SrPdFeAs₂ (F222)
functional: DFT (r2SCAN)
density of electronic states g(E) within roughly 0.4 eV on either side of the Fermi level: 0.477 states/eV per atom
maximum local spin moment: 2.821 μ_B

NpNi₂ (R-3m), uniaxially strained by +1.5% along [0001], zero transverse strain
functional: DFT (PBEsol)
density of electronic states g(E) within roughly 0.4 eV on either side of the Fermi level: 1.965 states/eV per atom

Zr₅MnSb₃ (P6₃/mcm), spins antiparallel between neighbouring (0001) planes
functional: DFT (PBEsol)
density of electronic states g(E) within roughly 0.4 eV on either side of the Fermi level: 0.810 states/eV per atom
maximum local spin moment: 0.000 μ_B
energy difference ΔE with respect to the ferromagnetically initialised state: 19.87 meV per Mn atom

Ba₂ZrBiO₆ (P2₁/c)
functional: DFT (r2SCAN)
remark: doubtful
density of electronic states g(E) within roughly 0.4 eV on either side of the Fermi level: 0.193 states/eV per atom